1. Ti$_4$Sc$_4$SiGe$_3$ (space group I4mm, tetragonal): DFT (r2SCAN) density 4.641 g/cm³, mean distance to the nearest neighbour 2.743 Å, lattice constant a 5.511 Å, lattice constant c 14.55 Å, mean distance from Si to its 9 nearest neighbours 2.771 Å, mean distance from Ge to its 9 nearest neighbours 2.786 Å
2. ZnRu$_6$Si (space group P4/mmm, tetragonal): DFT (r2SCAN) density 10.89 g/cm³, mean distance to the nearest neighbour 2.615 Å, lattice constant a 3.699 Å, lattice constant c 7.796 Å, mean distance from the Ru site to its first shell of neighbours 2.776 Å
3. Hg$_3$BeS$_2$Te$_2$ (space group R3m, rhombohedral): DFT (r2SCAN) density 7.066 g/cm³, mean distance to the nearest neighbour 2.457 Å, lattice constant a 4.243 Å, lattice constant c 42.05 Å, mean distance from the Hg site to its 4 nearest neighbours 2.675 Å
4. CaPtBr6 (space group R-3): DFT (r2SCAN) density 5.074 g/cm³, mean distance to the nearest neighbour 2.548 Å, lattice constant a 6.630 Å, lattice constant c 18.43 Å, mean distance from the Ca site to its 6 nearest neighbours 2.949 Å
5. CuHf$_2$As$_4$ (space group P-4m2, tetragonal): DFT (r2SCAN) density 9.371 g/cm³, mean distance to the nearest neighbour 2.586 Å, lattice constant a 3.742 Å, lattice constant c 9.111 Å, mean distance from the Hf site to its 10 nearest neighbours 2.869 Å
6. SnPb$_7$Te$_8$ (space group Fm-3m, cubic): DFT (r2SCAN) density 7.773 g/cm³, mean distance to the nearest neighbour 3.245 Å, lattice constant a 13.03 Å, mean distance from the Te site to its 6 nearest neighbours 3.258 Å
7. In$_2$NSb (space group P3m1, trigonal): DFT (r2SCAN) density 6.641 g/cm³, mean distance to the nearest neighbour 2.445 Å, lattice constant a 3.428 Å, lattice constant c 26.93 Å, mean distance from the Sb site to its 4 nearest neighbours 3.273 Å
8. TiZrHfTe$_5$S (space group P1, triclinic): r²SCAN+D3(BJ) density 6.342 g/cm³, mean distance to the nearest neighbour 2.662 Å, lattice constant a 6.660 Å, lattice constant b 6.683 Å, lattice constant c 6.698 Å, mean distance from S to its 3 nearest neighbours 2.501 Å
9. KF3 (space group R-3m): hybrid DFT (HSE06) density 2.596 g/cm³, mean distance to the nearest neighbour 1.938 Å, lattice constant a 4.933 Å, lattice constant c 8.751 Å, mean distance from the K site to its 14 nearest neighbours 2.980 Å
10. ScLaCuGa (space group F-43m): DFT (r2SCAN) density 5.949 g/cm³, mean distance to the nearest neighbour 3.063 Å, lattice constant a 7.075 Å, mean distance from the Sc site to its 8 nearest neighbours 3.063 Å
11. Zr$_2$GeSiO$_8$ (space group C2/m, monoclinic): DFT (r2SCAN) density 5.320 g/cm³, mean distance to the nearest neighbour 1.869 Å, lattice constant a 9.213 Å, lattice constant b 6.030 Å, lattice constant c 4.621 Å, β of the conventional cell 91.44 °
12. Ga$_2$Pt$_2$ScMg (space group P-3m1, trigonal): DFT (r2SCAN) density 9.948 g/cm³, mean distance to the nearest neighbour 2.656 Å, lattice constant a 4.365 Å, lattice constant c 6.060 Å, mean distance from the Mg site to its 14 nearest neighbours 2.933 Å
13. In$_4$GaN$_5$ (space group Imm2, orthorhombic): DFT (r2SCAN) density 6.776 g/cm³, mean distance to the nearest neighbour 2.077 Å, lattice constant a 3.453 Å, lattice constant b 17.36 Å, lattice constant c 4.897 Å, mean distance from the In site to its 4 nearest neighbours 2.157 Å
14. PtTiS$_3$Te (space group P3m1, trigonal): r²SCAN+D3(BJ) density 6.154 g/cm³, mean distance to the nearest neighbour 2.476 Å, lattice constant a 3.602 Å, lattice constant c 11.21 Å, mean distance from the Ti site to its 6 nearest neighbours 2.467 Å
15. Al$_9$RuMo$_2$ (space group P312, trigonal): DFT (r2SCAN) density 4.981 g/cm³, mean distance to the nearest neighbour 2.701 Å, lattice constant a 4.836 Å, lattice constant c 8.820 Å, mean distance from the Ru site to its 12 nearest neighbours 2.731 Å
16. SnGaNaO$_4$ (space group I-4, tetragonal): DFT (r2SCAN) density 4.096 g/cm³, mean distance to the nearest neighbour 1.931 Å, lattice constant a 5.316 Å, lattice constant c 7.901 Å, mean distance from the Sn site to its 4 nearest neighbours 1.960 Å
17. WSiC$_2$ (space group R3m, rhombohedral): DFT (r2SCAN) density 8.433 g/cm³, mean distance to the nearest neighbour 1.930 Å, lattice constant a 3.099 Å, lattice constant c 16.75 Å, mean distance from the W site to its 4 nearest neighbours 2.052 Å
18. WVAl (space group P3m1, trigonal): DFT (r2SCAN) density 9.876 g/cm³, mean distance to the nearest neighbour 2.634 Å, lattice constant a 4.351 Å, lattice constant c 2.684 Å, mean distance from the Al site to its 14 nearest neighbours 2.840 Å
19. BiBa$_2$ (space group I4/mmm, tetragonal): DFT (PBEsol) density 6.244 g/cm³, mean distance to the nearest neighbour 3.575 Å, lattice constant a 5.200 Å, lattice constant c 19.03 Å, mean distance from the Bi site to its 9 nearest neighbours 3.691 Å
20. GaGe$_2$SbSe$_5$ (space group P3m1, trigonal): r²SCAN+rVV10 density 5.624 g/cm³, mean distance to the nearest neighbour 2.635 Å, lattice constant a 3.837 Å, lattice constant c 16.95 Å, mean distance from the Ga site to its 6 nearest neighbours 2.661 Å
21. AgNaCdSiS4 (space group I-4): DFT (r2SCAN) density 3.584 g/cm³, mean distance to the nearest neighbour 2.313 Å, lattice constant a 5.516 Å, lattice constant c 12.17 Å, mean distance from the Na site to its 4 nearest neighbours 2.674 Å
22. CuLaP (space group I4$_1$md, tetragonal): DFT (r2SCAN) density 6.447 g/cm³, mean distance to the nearest neighbour 2.603 Å, lattice constant a 4.140 Å, lattice constant c 14.03 Å, mean distance from the Cu site to its 3 nearest neighbours 2.364 Å
23. In$_2$WZr$_3$C$_2$ (space group P3m1, trigonal): DFT (r2SCAN) density 8.557 g/cm³, mean distance to the nearest neighbour 2.450 Å, lattice constant a 3.294 Å, lattice constant c 14.69 Å, mean distance from the W site to its 3 nearest neighbours 2.169 Å
24. Cd$_5$Au (space group P-62m, hexagonal): DFT (r2SCAN) density 10.44 g/cm³, mean distance to the nearest neighbour 2.987 Å, lattice constant a 5.383 Å, lattice constant c 4.812 Å, mean distance from the Cd site to its 12 nearest neighbours 3.058 Å
25. IrVNb$_2$ (space group Ama2, orthorhombic): DFT (r2SCAN) density 11.18 g/cm³, mean distance to the nearest neighbour 2.575 Å, lattice constant a 5.067 Å, lattice constant b 7.099 Å, lattice constant c 7.085 Å, mean distance from Nb to its 14 nearest neighbours 2.927 Å
26. Ga$_8$Sb$_7$As (space group F-43m, cubic): DFT (r2SCAN) density 5.491 g/cm³, mean distance to the nearest neighbour 2.601 Å, lattice constant a 12.16 Å, mean distance from As to its 4 nearest neighbours 2.534 Å, mean distance from Sb to its 4 nearest neighbours 2.647 Å
27. Al$_2$ScSi (space group Cmcm, orthorhombic): DFT (r2SCAN) density 3.116 g/cm³, mean distance to the nearest neighbour 2.607 Å, lattice constant a 3.756 Å, lattice constant b 9.670 Å, lattice constant c 7.453 Å, mean distance from the Sc site to its 13 nearest neighbours 3.014 Å
28. Sn$_2$Zn$_4$Cd$_5$Mg (space group I4/mmm, tetragonal): DFT (r2SCAN) density 7.422 g/cm³, mean distance to the nearest neighbour 2.921 Å, lattice constant a 4.328 Å, lattice constant c 25.93 Å, mean distance from Mg to its 8 nearest neighbours 2.914 Å, mean distance from Cd to its 8 nearest neighbours 2.969 Å
29. Ga$_2$InTi$_3$ (space group P4/mmm, tetragonal): DFT (r2SCAN) density 6.629 g/cm³, mean distance to the nearest neighbour 2.783 Å, lattice constant a 2.878 Å, lattice constant c 12.04 Å, mean distance from the Ga site to its 12 nearest neighbours 2.808 Å
30. PbNbO3 (space group Pm-3m): DFT (PBEsol) density 8.773 g/cm³, mean distance to the nearest neighbour 2.187 Å, lattice constant a 4.039 Å, mean distance from the Pb site to its 12 nearest neighbours 2.856 Å
31. In3Ga (space group I4/mmm): DFT (r2SCAN) density 7.102 g/cm³, mean distance to the nearest neighbour 3.141 Å, lattice constant a 4.442 Å, lattice constant c 9.816 Å, mean distance from the Ga site to its 12 nearest neighbours 3.253 Å
32. Cd$_5$Se$_4$Te (space group I4/m, tetragonal): DFT (r2SCAN) density 6.949 g/cm³, mean distance to the nearest neighbour 2.792 Å, lattice constant a 9.117 Å, lattice constant c 5.782 Å, mean distance from Cd to its 6 nearest neighbours 2.887 Å